AlRuAs (P4/nmm) by DFT (PBEsol) => resistivity–mean free path product in the basal plane 40.62 10⁻¹⁶ Ω m², ρλ along the c-axis 26.07 10⁻¹⁶ Ω m², Poisson's ratio (Hill) 0.301, polycrystalline longitudinal sound velocity 5.772 km s⁻¹, isotropic aggregate V$_{S}$ 3.079 km s⁻¹, Debye characteristic temperature from elastic data 408.6 K
PdAu$_{3}$ (I4/mmm) by N12 => resistivity–mean free path product in the basal plane 9.681 10⁻¹⁶ Ω m², ρλ along the c-axis 10.40 10⁻¹⁶ Ω m²
ZrW$_{3}$Ge$_{2}$ (I4mm) by DFT (PBEsol) => resistivity–mean free path product in the basal plane 26.44 10⁻¹⁶ Ω m², ρλ along the c-axis 42.29 10⁻¹⁶ Ω m², Poisson's ratio (Hill) 0.412
SrCa$_{2}$Au (P4mm) by DFT (r2SCAN) => resistivity–mean free path product in the basal plane 18.48 10⁻¹⁶ Ω m², ρλ along the c-axis 20.32 10⁻¹⁶ Ω m²
Ba (Im-3m), -3% biaxial strain in the (001) plane by DFT (r2SCAN) => resistivity–mean free path product in the basal plane 25.15 10⁻¹⁶ Ω m², ρλ along the c-axis 22.54 10⁻¹⁶ Ω m², strain energy 4.963 meV atom⁻¹, mean biaxial stress (tension positive) -0.378 GPa
PdCu (R$\bar{3}$m), in the PdAg lattice by DFT (PBEsol) => resistivity–mean free path product in the basal plane 7.522 10⁻¹⁶ Ω m², ρλ along the c-axis 12.19 10⁻¹⁶ Ω m²
ScHf$_{3}$Zr$_{2}$ (P$\bar{6}$2m) by DFT (PBEsol) => resistivity–mean free path product in the basal plane 18.33 10⁻¹⁶ Ω m², ρλ along the c-axis 21.19 10⁻¹⁶ Ω m², Poisson's ratio (Hill) 0.269, polycrystalline longitudinal sound velocity 4.224 km s⁻¹, isotropic aggregate V$_{S}$ 2.374 km s⁻¹, Debye characteristic temperature from elastic data 280.6 K
RuNiCuAl$_{3}$ (P4mm) by DFT (PBEsol) => resistivity–mean free path product in the basal plane 9.715 10⁻¹⁶ Ω m², ρλ along the c-axis 14.36 10⁻¹⁶ Ω m², Poisson's ratio (Hill) 0.284, polycrystalline longitudinal sound velocity 6.493 km s⁻¹, isotropic aggregate V$_{S}$ 3.564 km s⁻¹, Debye characteristic temperature from elastic data 507.8 K
Hf$_{3}$Ag (P4/mmm) by DFT (PBEsol) => resistivity–mean free path product in the basal plane 13.75 10⁻¹⁶ Ω m², ρλ along the c-axis 24.22 10⁻¹⁶ Ω m², Poisson's ratio (Hill) 0.300, polycrystalline longitudinal sound velocity 3.824 km s⁻¹, isotropic aggregate V$_{S}$ 2.042 km s⁻¹, Debye characteristic temperature from elastic data 249.6 K
LaAu$_{2}$Cu$_{2}$ (I4/mmm) by DFT (PBEsol) => resistivity–mean free path product in the basal plane 14.64 10⁻¹⁶ Ω m², ρλ along the c-axis 13.19 10⁻¹⁶ Ω m², Poisson's ratio (Hill) 0.448, polycrystalline longitudinal sound velocity 3.271 km s⁻¹, isotropic aggregate V$_{S}$ 1.007 km s⁻¹, Debye characteristic temperature from elastic data 127.6 K
MgZr$_{2}$N (R$\bar{3}$m) by DFT (PBEsol) => resistivity–mean free path product in the basal plane 12.08 10⁻¹⁶ Ω m², ρλ along the c-axis 12.36 10⁻¹⁶ Ω m²
MgZr$_{2}$C (R3m), in the MgTi$_{2}$C lattice by DFT (PBEsol) => resistivity–mean free path product in the basal plane 12.38 10⁻¹⁶ Ω m², ρλ along the c-axis 16.35 10⁻¹⁶ Ω m²